Calculated properties

| Compound | Case | Method | Remark | Initial-state part of the Al 2p shift (relative to the same atom without the defect) [eV] | Final-state (screening) part of the Al 2p shift (relative to the same atom without the defect) [eV] |
|---|---|---|---|---|---|
| a-HfO₂/a-Al₂O₃ stack | Al atom (bonded to 3 O at 1.81 to 1.86 Å and 1 Hf at 2.99 Å; 1.6 Å from the defect's centre; 0.2 Å into the amorphous HfO2 from the interface) at an O vacancy (charge -1; spin moment 1 μB; 1.7 Å into the amorphous HfO2 from the interface) in a stack | PBEsol ΔSCF on HSE06 geometries | atoms' shifts narrowly missed their lab check; one small model of the interface; includes a wider rearrangement of the stack; the frozen core made Al's shifts 12% off in test molecules | -0.94 | -0.72 |